DFT (PBE) run on Pb2TiHfO6 (P4/mmm, #123) (remark: doubtful: it includes the strain energy of another functional's geometry) finished: ΔEf = -2.44 eV atom⁻¹
DFT (PBE) run on Pb2NbHfO6 (P4/mmm, #123) finished: ΔEf = -2.21 eV atom⁻¹
DFT (PBE) run on BaSnO2F2 (R3m) finished: ΔEf = -2.33 eV atom⁻¹
DFT (PBEsol) run on AgWO3 (Pm-3m, #221) finished: ΔEf = -1.49 eV atom⁻¹
PBE+D3(BJ) run on rhombohedral Bi2Se3 finished: ΔEf = -0.40 eV atom⁻¹; vs observed: formation enthalpy = -33.5 kcal/mol (298 K, high-temperature calorimetry)
DFT (PBE) run on Hf5ZrN6 (P2/m) (remark: doubtful: it includes the strain energy of another functional's geometry) finished: ΔEf = -1.73 eV atom⁻¹
DFT-LDA run on NbWS2Se2 (P3m1) finished: ΔEf = -0.94 eV atom⁻¹
DFT-LDA run on Sb2SeTe2 (Cm, #8) (remark: doubtful: it includes the strain energy of another functional's geometry) finished: ΔEf = -0.09 eV atom⁻¹
PET-MAD-S 1.6 (machine-learned potential) run on AuInTe2 (I4/mcm) (remark: doubtful: it relaxed to a cell whose proportions differ from the given one's by over 8%) finished: ΔEf = 0.07 eV atom⁻¹
MACE-MPA-0 (machine-learned potential) run on MgSn3O4 (Pmm2, #25) (remark: doubtful: it includes the strain energy of another functional's geometry) finished: ΔEf = -1.64 eV atom⁻¹
PET-OMat-S (machine-learned potential) run on Ge3SSeTe (I4mm, #107) finished: ΔEf = -0.14 eV atom⁻¹
SevenNet-l3i5 (machine-learned potential) run on PdSe (Fm-3m, #225) finished: ΔEf = -0.22 eV atom⁻¹
MACE-MPA-0 (machine-learned potential) run on Mg4TiSiO8 (F-43m, #216) finished: ΔEf = -2.95 eV atom⁻¹
DFT (PBE) run on Tb2Co2NiSi4 (Cmce, #64) finished: ΔEf = -0.69 eV atom⁻¹
DFT (PBE) run on Cd2Zn3S4Te (R3m) finished: ΔEf = -0.59 eV atom⁻¹
PET-MAD-S 1.6 (machine-learned potential) run on SnSeTe, sheet finished: ΔEf = -0.22 eV atom⁻¹
WC run on Ca6AuIn (C2/m) (remark: doubtful: it includes the strain energy of another functional's geometry) finished: ΔEf = -0.29 eV atom⁻¹
r2SCAN meta-GGA run on BaAl2TiO6 (I-42m, #121) (remark: doubtful: it includes the strain energy of another functional's geometry) finished: ΔEf = -2.97 eV atom⁻¹
LAK run on Ti3Ta3Al2C4 (P-3m1, #164) (remark: doubtful: it includes the strain energy of another functional's geometry) finished: ΔEf = -0.79 eV atom⁻¹
DFT (PBEsol) run on NaAlSi (P4/nmm, #129) finished: ΔEf = -0.10 eV atom⁻¹
PBE+D3(BJ) run on NbWSSe3 (P3m1) finished: ΔEf = -0.77 eV atom⁻¹
LAK run on TaTiGe2Si2 (F222) (remark: doubtful: it includes the strain energy of another functional's geometry) finished: ΔEf = -0.25 eV atom⁻¹
MACE-MPA-0 (machine-learned potential) run on ScNbO4 (P-4m2, #115) finished: ΔEf = -3.04 eV atom⁻¹
DFT (PBE) run on α-NaFeO2-type KBiS2 finished: ΔEf = -0.81 eV atom⁻¹
rSCAN run on LiAg2BN2 (I4/mmm) (remark: doubtful: it includes the strain energy of another functional's geometry) finished: ΔEf = 0.12 eV atom⁻¹
optB88-vdW run on ReMoS3Se (P3m1, #156) finished: ΔEf = -0.67 eV atom⁻¹
DFT (PBE) run on Sn2GeSeTe2 (P3m1, #156) finished: ΔEf = -0.29 eV atom⁻¹
DFT (PBE) run on Ta6Co16GeSi6 (Fm-3m, #225) finished: ΔEf = -0.54 eV atom⁻¹
DFT (PBEsol) run on HfFe6Ge6-type LuMn6Sn6 finished: ΔEf = -0.18 eV atom⁻¹
r2SCAN meta-GGA run on Zr3N (R-3c, #167) finished: ΔEf = -1.03 eV atom⁻¹
DFT (PBEsol) run on ScCdInO4 (R3m, #160) finished: ΔEf = -2.14 eV atom⁻¹
MACE-MPA-0 (machine-learned potential) run on PbCd5SeTe5 (P3m1, #156) finished: ΔEf = -0.46 eV atom⁻¹